Simulation summary

Q: What does WC give for Na6CSe in Pmmm?
A: The calculated band gap is 0.00 eV.